Simulation summary

- Mo growth on Mo(321) by thermal ALD, half-cycle A: Mo(C6H6)2, half-cycle B: CH3OH, doses: 10 Pa for 2 s then 100 Pa for 10 s, with 5 s purges: a mean-field microkinetic model on optB88-vdW//rev-vdW-DF2 (worse than guessing on published processes) (remark: this model missed its lab check; every site acts as a step edge in the model; the precursor already loosens a ligand as it lands; the model has no sink for the precursor's carbon, so any that stays limits growth; saturation is unsure, as dense layers rebuild the surface; no growth of Mo, with solid C favoured; that may be false, as this functional puts deposition too far uphill) net Mo growth per cycle (100 °C) 0.00 atoms/nm², net Mo growth per cycle (200 °C) 0.00 atoms/nm², net Mo growth per cycle (300 °C) 0.00 atoms/nm², net Mo growth per cycle (400 °C) 0.00 atoms/nm²